First-principles data

Task: estimate the an independent-particle absorption spectrum (r²SCAN, shifted to HSE06's gap) result for cubic Ba2MgO6U in Fm-3m, #225.
Answer: absorption onset (α = 1 μm⁻¹) 4.01 eV, IPA optical dielectric constant 3.96, Abbe number (νd) 33.8, polarization-dependent absorption edge shift 0.00 eV and computed absorption onset offset E_onset − Eg 0.07 eV

Task: estimate the r²SCAN+rVV10 result for Tc4O11F6 in P-1.
Answer: heat of formation -1.68 eV atom⁻¹

Task: estimate the r²SCAN+rVV10 result for AuTe2Cl in Cmcm.
Answer: heat of formation -0.30 eV atom⁻¹

Task: estimate the r²SCAN+rVV10 result for tetragonal potassium tetrafluoroaluminate in P4/mbm, #127.
Answer: heat of formation -3.69 eV atom⁻¹

Task: estimate the DFT-r2SCAN result for Hf2TcIn in P4/mmm.
Answer: magnetization M 0.00 μ_B/atom

Q: What does DFT-r2SCAN give for Mg3SbN in Pm-3m?
A: The ε_inf is 10.37, the frequency of the lowest Γ-point optical mode is 156 cm^-1 and the wavenumber of the highest vibrational mode at the Brillouin zone center with TO–LO splitting is 531 cm^-1.

Task: estimate the DFT-r2SCAN result for rhombohedral K2NbO6Sb in R-3m, #166.
Answer: computed VBM–CBM gap 2.31 eV

Q: What does r²SCAN+D4 give for triclinic Cl6CuNb in P1, #1?
A: The cell volume per atom is 24.0 Å3/atom.

Task: estimate the DFT-r2SCAN result for tetragonal Ag2Br4Pb in P4/mmm, #123 (remark: without LO-TO splitting).
Answer: maximum zone-center phonon frequency (no LO-TO splitting) 105 cm^-1

Task: estimate the DFT-r2SCAN result for tetragonal ordered InSe0.5S0.5 in P4/mmm, #123.
Answer: magnetization M 0.00 μ_B/atom

Task: estimate the r²SCAN, from the optical spectrum result for TiTaS4 in P2/m (wavelength: 633, thickness: 10).
Answer: free-carrier plasma frequency ωp 3.43 eV

Task: estimate the DFT-r2SCAN result for tetragonal BaIn4 in I4/mmm, #139.
Answer: hyperbolic bandwidth 0.17 eV, chroma C* 4, lightness index L* 82, a* (redness/greenness) -1, CIELAB yellow-blue coordinate b* -4 and lowest principal plasma energy 2.54 eV

Q: What does DFT-r2SCAN give for CaSnP2Se6 in R3?
A: The static dielectric constant ε0 is 14.3.

Task: estimate the DFT-r2SCAN result for cinnabar-type HgO in P3121.
Answer: crystal density 10.71 g/cc, energy above the convex hull of competing phases -386 meV atom⁻¹ and E_coh per atom 2.05 eV atom⁻¹
Experiment gives HgO (P3121) a density of 11.14 g/cm³ (trigonal). Experiment gives HgO (rhombic, Pnma) a cohesive energy of 2.0619 eV per atom (0 K).

Q: What does r²SCAN, for the best-conducting or the mean polarisation give for monoclinic Bi2InPbPd4 in Cm, #8?
A: The lowest plasmon energy for the most conductive or the average polarisation is 10.85 eV.

Q: What does r²SCAN+rVV10 give for CaHgCl4 in Pc?
A: The heat of formation is -1.79 eV atom⁻¹.

Q: What does DFT-r2SCAN give for tetragonal AlFeIr2 in P4/mmm, #123?
A: The max. atomic moment is 3.35 μB, the saturation magnetisation μ_0M_s is 0.00 T, the modulus of the electron spin polarization P(EF) is 0.0 % and the E(lowest non-FM order) − E(FM) is -146 meV per magnetic atom.

Task: estimate the Boltzmann equation in r²SCAN+D4 result for monoclinic ordered Hf0.5Ti0.5Cl2 in Cm, #8.
Answer: average lattice thermal conductivity at 300 K from the Boltzmann transport equation with r2SCAN 18.33 W/m·K, lattice thermal conductivity along the least conductive direction at 300 K (BTE, r2SCAN) 1.16 W/m·K and relative coherence contribution to the lattice thermal conductivity at 300 K (BTE, r2SCAN) 0.0 %

Q: What does DFT-PBEsol give for tetragonal H3PdRhSr in I4mm, #107?
A: The magnetization M is 0.00 μ_B/atom.

Task: estimate the DFT-HSE06 result for cubic FK4Se4Ta in P-43m, #215.
Answer: computed VBM–CBM gap 3.37 eV

Task: estimate the rev-vdW-DF2 result for monoclinic ordered SClI in C2/c, #15.
Answer: heat of formation -0.10 eV atom⁻¹

Task: estimate the DFT-r2SCAN result for tetragonal NbSbZr2 in I-42m, #121.
Answer: magnetization M 0.00 μ_B/atom

Task: estimate the r²SCAN+rVV10 result for hexagonal BeLiN in P63/mmc, #194.
Answer: crystal density 2.17 g/cc and E_coh per atom 4.42 eV atom⁻¹

Task: estimate the DFT-r2SCAN result for cubic barium aluminum tantalate in Fm-3m, #225.
Answer: ε_inf 4.31, frequency of the lowest Γ-point optical mode 141 cm^-1 and wavenumber of the highest vibrational mode at the Brillouin zone center with TO–LO splitting 782 cm^-1